Computed values

- 4H-SiC [P63mc], H on C's site, 4H polytype, quasi-cubic (k) C site, charge +1, H relaxed off the site: r²SCAN + T-matrix (remark: not checked against measurements; the defect's scattering is probably a little low; a charged defect's resonance can depend on the cell's size) frequency of the lowest phonon-scattering resonance, sharp or broad, determined from scattering phase shifts 3.8 THz
- diamond (C), substitutional molybdenum atom, -1 charge state with 1 unpaired e⁻: r²SCAN + T-matrix (remark: not checked against measurements; leaves out scattering by the defect's spin or reorientation; rough, as its electronic state depends on the k-points; the force constants are rough) frequency of the lowest phonon-scattering resonance, sharp or broad, determined from scattering phase shifts 5.3 THz